Calculations on the etch step (*Ge)GeF3 + F2(g) → *GeF + GeF4(g) (F2 breaking the last Ge-Ge back bond; once the site has reacted with 2 F2) on Si0.5Ge0.5(100)-(2×1), with one F on each dimer atom (cell area 1.22 nm²) with rev-vdW-DF2//r²SCAN+rVV10 (remark: not checked against measurements; one random arrangement of the alloy) yield a reaction energy from the separated reactants to the separated products of -5.06 eV. Calculations on calcium-doped HfO2 in the polar Pca2_1 phase, Ca on 6.25% of cation sites with compensating V_O on 3.12% of O sites (0% biaxially strained (001) film, disorder represented by a single Hf30Ca2O62 SQS, concerted polarization flip via Pbcm as the oxygens pass between cations from one side of their plane to the other) with HSE06 on r²SCAN+rVV10 geometries yield a calculated band gap (at the transition state) of 4.95 eV. With LC-ωPBE-D3(BJ)/SMD//B3LYP-D4, we obtain for the aqueous-phase attack of the HF2⁻ ion that cleaves the Si–N bond of Si(NHSiH3)2(NH2)-NHSiH3 (a cluster representing silicon nitride) (plus 3 explicit H2O, etchant conc. 1 M, proceeding associatively) (remark: this method missed its lab check) a Gibbs energy of the third reaction intermediate (adduct) minus the summed Gibbs energies of the individual reactants at 25 °C of 47.2 kJ/mol and a free energy of the adduct INT4 relative to the isolated reactants at 25 °C of 15.3 kJ/mol. With rev-vdW-DF2//r²SCAN+rVV10, we obtain for adsorbed SiH2Cl2 on Ge(111):H with every surface Ge site bearing one H (molecular adsorbate, areal density 0.80 nm⁻²) (remark: not checked against measurements) an Ead (negative values indicate attraction to the surface) of -0.23 eV.